Computed values

| Compound | Case | Method | Remark | In 1s XPS binding energy shift (initial-state approximation) referenced to the mean of all In sites in the defect-free film [eV] | Initial-state In 1s core-level shift (CLS) from the same atom's binding energy in the pristine structure [eV] |
|---|---|---|---|---|---|
| amorphous InGaZnO4 (cooled at 3 K/ps) | In atom (bonded to 6 O; 3.60 Å from the defect) at interstitial H (charge +1; as a hydroxyl; nearest metals In at 2.5 Å, In at 2.7 Å, In at 2.7 Å, Zn at 2.7 Å and Ga at 2.7 Å) | r2SCAN | not checked against measurements; a learned potential made the glass; without the cell's charged background, about 0.2 eV higher per unit of positive charge; with the core hole its sign may differ | -0.01 | 0.10 |